According to RPBE + transition-state theory with r2SCAN vibrations, interstitial Cu in Cu3Al (space group Pmmn) (with the a axis shorter than b) (remark: the same calculation in r2SCAN missed its lab check on diffusion in compounds; the barrier is too low for transition-state theory) has a log₁₀ of the defect's own diffusivity parallel to a (cm²/s, not multiplied by defect concentration) at 300 °C of -2.9.
At the ωB97M-V/SMD//B3LYP-D4 level, attack by H₂O₂, with retention of its O–O bond, that ruptures the Ga–O bond of a GaF₂(H₂O)-OGa(OH)₂(H₂O) cluster representing Ga₂O₃ in aqueous medium (pathway with the entering group first bound to the metal, at 1 M etchant with 3 more explicit waters) (remark: this method missed its lab check; includes the metal's uptake of water; the metal may hold too few waters; forms with a further bridge, which can be much lower, were left out) shows an electronic energy of the entrance-channel complex relative to the separated-reactant asymptote of -89.4 kJ mol⁻¹, a ΔE_elec of TS1 (Ga-O formation) vs. separated reactants of -82.8 kJ mol⁻¹, an electronic energy, with respect to the isolated reactants, of the intermediate with the bond unbroken and a new group other than H2O bound to the metal centre of -92.7 kJ mol⁻¹, an electronic energy ΔE of the second TS (rupture of the Ga–O bond) measured from the separated reactants of -48.4 kJ mol⁻¹ and an electronic energy ΔE of the product complex referenced to the free reactants of -56.9 kJ mol⁻¹.
According to rev-vdW-DF2, Ni(111) with adsorbed AlHCl₂ (remark: some starts fell apart, so it may be short-lived) has a smallest bond length between Al of the adsorbate and Ni of the surface of 2.38 Å, a smallest bond length between Cl of the adsorbate and Ni of the surface of 2.33 Å, an intra-adsorbate Al–Cl bond length of 2.28 Å and an intra-adsorbate Al–H bond length of 1.58 Å.
At the r2SCAN+rVV10 level, the reaction [C2H3O2]* + Mo(cht)(CO)3 → [C2H3O2]Mo(cht)(CO)2* + CO (Mo(cht)(CO)3 = tricarbonyl(cycloheptatriene)molybdenum) at a full inhibitor layer of acetic acid (bound by AcOH + OH* → C2H3O2* + H2O; 3.4 per nm²), less one molecule per cell, on amorphous SiO₂ film surface with an areal OH density of 4.1/nm² (simulation cell cross-section 1.45 nm²) (remark: an unconfirmed saddle; one patch of a glass that a learned potential made; the slab has a lower form) shows an atoms-in-molecules (AIM) charge of the reacting O atom at the transition state of -1.24 e, an atoms-in-molecules (AIM) charge of the reacting Mo atom at the transition state of 1.43 e and an atoms-in-molecules (AIM) charge of the reacting C atom at the transition state of 1.04 e.
According to r2SCAN+rVV10//rev-vdW-DF2, the reaction Al(CH3)* → Al* + CH3* on Al-terminated θ-CuAl2(001) (remark: this method puts whole depositions too far uphill) has a reaction energy relative to isolated adsorbed species, without coadsorbate interactions of -0.04 eV.
According to transition-state theory on rev-vdW-DF2//r2SCAN+rVV10, the reaction C5H7N2* + H2 → IMe + H* at a full inhibitor layer of 1,3-dimethylimidazol-2-ylidene (bound by IMe → C5H7N2* + ½ H2; 2.6 per nm²) on bare Mo(110) surface (in-plane cell area 1.54 nm², pressure of the gas 10 Pa) (remark: r2SCAN+rVV10 missed its lab check on layers' densities and losses; a lower path may exist; the saddle may be that of another motion) has an Arrhenius activation energy for reaction from the adsorbed state (250 °C) of 0.75 eV, a log10 of the rate constant from the adsorbed state in s⁻¹ at 250 °C of 3.5, a log10 of the reverse rate constant in s⁻¹ at 250 °C of 0.2 and a log10 of the fraction of impinging molecules that react at 250 °C of -15.9.
At the r2SCAN+rVV10 level, a slab model of the monoclinic ZrO₂ (100) surface (P21/c, free-standing, 6 cation layers) (NH₃ uptake: 1 per 28 Å² per face) (remark: not checked against measurements; sensitive to the arrangement of H; the k-mesh can miss a band edge) shows a two-surface average ionization energy (IE) of 5.54 eV, an E_vac − E_CBM averaged over both faces of 1.63 eV and a theoretical E_gap (counting any surface states) of 3.90 eV.
At the r2SCAN level, a Ga atom (bonded to 5 O at 1.83 to 2.19 Å) in amorphous Ga₂O₃ (a-Ga₂O₃) (quenched, defect-free, sample ID 3) (remark: such values missed their lab check; a learned potential made the glass) shows a ⁷¹Ga quadrupolar coupling constant C_Q of 17.2 MHz and a η (EFG) of 0.15.
At the r2SCAN level, an O atom (bonded to 2 In and 1 Ga; 3.57 Å from the defect) at interstitial H (charge +1; as a hydroxyl; nearest metals Ga at 2.4 Å, In at 2.4 Å, Ga at 2.6 Å, Ga at 2.6 Å and In at 2.8 Å) in a-In-Ga-O (cation ratio In:Ga = 2:1) (remark: such values missed their lab check; a learned potential made the glass; includes a lasting rearrangement of the glass) shows a ¹⁷O quadrupole coupling constant (C_Q) of 4.95 MHz and a η (EFG) of 0.25.
According to r2SCAN, an In atom (neighbours O at 2.17, 2.18, 2.20, 2.24 and 2.26 Å; nearest metal In at 3.17 Å; 1.98 Å from the defect) at an O vacancy (charge +1; the missing O was bonded to 3 In; nearest metals In at 1.9 Å, In at 2.0 Å, In at 2.9 Å, In at 3.6 Å and In at 3.7 Å) in amorphous In₂O₃ (a-In₂O₃) (remark: not checked against measurements; a learned potential made the glass; it may ionize in a larger cell; this method's Ga and In couplings were 30 to 70% too small in two measured radicals; the isotropic part lacks core polarization; this form is never the stable one in HSE06) has an A_iso(¹¹⁵In) of 1369 MHz, an A_min(¹¹⁵In) (hyperfine principal value of smallest magnitude) of 1330 MHz, a second-strongest principal hyperfine coupling to the indium-115 nucleus of 1334 MHz and a principal ¹¹⁵In hyperfine coupling constant of greatest magnitude of 1441 MHz.
At the r2SCAN level, a freestanding 1.07-nm-thick (001)-oriented thin film of TiSi₂ (space group No. 70) (slab of 5 atomic planes plus an ordered array of 5.1 hydrogen adatoms per nm² on the upper face, indexed with a shortest and c longest) shows a DOS at EF per conductor atom of 0.394 states/(eV atom).
At the PBEsol on r2SCAN+rVV10 geometries level, RP Sr₅Ti₄O₁₃ ((001) film at -0.5% biaxial strain, space group Ccce, the ideal Ruddlesden-Popper cell's axes a ≤ b) (remark: not checked against measurements) shows a mean Born dynamical charge of oxygen in the a direction of -3.18 e, a bb component of the Born effective charge tensor averaged over O sites of -3.18 e and a mean Z*cc(O) of -2.97 e.
At the transition-state theory on optB88-vdW//r2SCAN+rVV10 level, aniline adsorbed on a-MoO₃ with 4.1 OH/nm² (Mo native oxide model) (simulation cell cross-section 1.46 nm²) (remark: not checked against measurements; an electron probably moves on adsorption; one patch of a glass that a learned potential made; the adsorbed molecule is an ion) shows an activation energy of non-dissociative desorption at 250 °C (Arrhenius) of 1.02 eV, a log10(k_des/s⁻¹) for molecular desorption at 150 °C of 4.4, a log10(k_des/s⁻¹) for molecular desorption at 250 °C of 6.7, a log10(k_des/s⁻¹) for molecular desorption at 350 °C of 8.3 and a log10(k_des/s⁻¹) for molecular desorption at 450 °C of 9.4.
At the PBE0-D3(BJ)//ωB97X-D3(BJ) level, the ionizing collision of an electron with a free InS molecule yielding In + S⁺ + 2e (remark: not checked against measurements) shows a reaction threshold energy from thermochemistry at 0 K of 13.49 eV.
According to r2SCAN+rVV10//rev-vdW-DF2, the reaction C2H4* → CH2CH* + H* on N/Ti-terminated TiN(100) (remark: the same calculation in rev-vdW-DF2 missed its lab check) has a forward barrier Ea,fwd, referenced to the adsorbed reactant of 1.42 eV and an Ea,app (from the gas-phase reactant) of 0.88 eV.
According to r2SCAN molecular dynamics, the recoil ejection of SiF from the surface of initially bare Si(100), with buckled dimers (p(2×2)), then modified (added HF: 3.4 per nm²) (kick along the outward normal to the group SiF as a whole, which has 3 Si-Si bonds to the surface and whose Si lies 1.51 Å below the highest atom, 1.18 nm² cell at 0 K, one trajectory after a recoil of 8.667 eV) has a change in SiF height from 0 to 8.8 fs of 0.51 Å, a change in SiF height from 0 to 19.3 fs of 1.06 Å, a change in SiF height from 0 to 29.8 fs of 1.50 Å, a change in SiF height from 0 to 44.8 fs of 2.03 Å, a change in SiF height from 0 to 61.3 fs of 2.54 Å and a change in SiF height from 0 to 79.3 fs of 3.03 Å.